HfSeTi2, (110) slab, roughly 10 angstroms thick, using the ordered phase's crystallographic axes, outermost titanium atoms replaced by molybdenum by HSE06 hybrid DFT => electronic DOS in a window of about ±0.2 eV centered on the Fermi energy 0.434 states/eV per atom
As2Ba6Pt(010) (C2/m), film 9.2 angstroms in thickness by HSE06 hybrid DFT => electronic DOS in a window of about ±0.2 eV centered on the Fermi energy 0.519 states/eV per atom
Ti3Rh2Pt2 (C2/m) by SG4 => electronic DOS in a window of about ±0.2 eV centered on the Fermi energy 0.801 states/eV per atom
C5Ta4Zr(001) (I4/mmm), film 11.2 angstroms in thickness by r2SCAN+SOC => electronic DOS in a window of about ±0.2 eV centered on the Fermi energy 0.478 states/eV per atom
CNb2SSe (P3m1), nanosheet, 2-layer-thick film by DFT-LDA => electronic DOS in a window of about ±0.2 eV centered on the Fermi energy 0.238 states/eV per atom
Al4NiPtRu2(110) (P4mm), film 8.5 angstroms in thickness by r2SCAN meta-GGA (remark: doubtful) => electronic DOS in a window of about ±0.2 eV centered on the Fermi energy 0.421 states/eV per atom
Pt8Ti(100) (I4/mmm), film 8.3 angstroms in thickness by DFT (PBEsol) => electronic DOS in a window of about ±0.2 eV centered on the Fermi energy 1.225 states/eV per atom
YbNi2P2 (I4/mmm), (100) surface, 11.5 Å film by HSE06 hybrid DFT (remark: doubtful) => electronic DOS in a window of about ±0.2 eV centered on the Fermi energy 0.308 states/eV per atom
SiTi2Zn5(100) (Pbam), film 13.7 angstroms in thickness by HLE17 => electronic DOS in a window of about ±0.2 eV centered on the Fermi energy 0.608 states/eV per atom
B2Rh2Sr(010) (Fddd), film 9.3 angstroms in thickness by r2SCAN+D3(BJ)-ATM => electronic DOS in a window of about ±0.2 eV centered on the Fermi energy 0.419 states/eV per atom
Ta5Nb2Ni6, (10-11) film, about 8 Å thick (on the ordered crystal's own axes) by DFT-LDA => electronic DOS in a window of about ±0.2 eV centered on the Fermi energy 1.101 states/eV per atom
CuGeHf2(010) (P2_1/m), film 3.7 angstroms in thickness by HSE06 hybrid DFT => electronic DOS in a window of about ±0.2 eV centered on the Fermi energy 0.765 states/eV per atom
N2OTi6(10-10) (P-31m), film 8.9 angstroms in thickness by HISS => electronic DOS in a window of about ±0.2 eV centered on the Fermi energy 0.370 states/eV per atom
Hf3PdNi2Al3 (P-62m), (10-10) surface, 12.0 Å film by DFT (PBEsol) => electronic DOS in a window of about ±0.2 eV centered on the Fermi energy 0.595 states/eV per atom
Nb5Te(010) (Cmmm), film 20.6 angstroms in thickness by DFT (PBEsol) => electronic DOS in a window of about ±0.2 eV centered on the Fermi energy 0.891 states/eV per atom
NbO, (110) film, about 10 Å thick, with W for the outermost Nb by r2SCAN+rVV10 => electronic DOS in a window of about ±0.2 eV centered on the Fermi energy 0.567 states/eV per atom
MoIr (P4/mmm), (101) surface, 8.9 Å film by DFT-LDA => electronic DOS in a window of about ±0.2 eV centered on the Fermi energy 0.865 states/eV per atom
Y2IrGe, (010) film, about 8 Å thick (on the ordered crystal's own axes), with Ni for the outermost Ir by DFT (PBEsol) => electronic DOS in a window of about ±0.2 eV centered on the Fermi energy 0.664 states/eV per atom
CoNiPd(100) (C2/m), film 5.3 angstroms in thickness by LDA+SOC => electronic DOS in a window of about ±0.2 eV centered on the Fermi energy 1.271 states/eV per atom, max. atomic spin moment m_s 1.790 Bohr magnetons, maximum absolute local orbital moment 0.086 Bohr magnetons
AgAl7 (R-3m), (11-20) surface, 4.3 Å film by HSE06 hybrid DFT => electronic DOS in a window of about ±0.2 eV centered on the Fermi energy 0.338 states/eV per atom
AgAl6Cu2Ni(11-20) (P3m1), film 8.3 angstroms in thickness by r2SCAN+rVV10 => electronic DOS in a window of about ±0.2 eV centered on the Fermi energy 0.233 states/eV per atom
NbRuNiAl (I-4m2), (100) surface, 8.0 Å film by SCAN+rVV10 => electronic DOS in a window of about ±0.2 eV centered on the Fermi energy 0.750 states/eV per atom
Sc3BiTe2 (Immm), (001) surface, 6.2 Å film by HSE12s => electronic DOS in a window of about ±0.2 eV centered on the Fermi energy 0.392 states/eV per atom
MgPd2Zr(110) (Fm-3m), film 6.9 angstroms in thickness by DFT (PBEsol) (remark: doubtful) => electronic DOS in a window of about ±0.2 eV centered on the Fermi energy 0.750 states/eV per atom